r2SCAN gives Ba2VH6 in Fm-3m a formation energy of -0.59 eV per atom.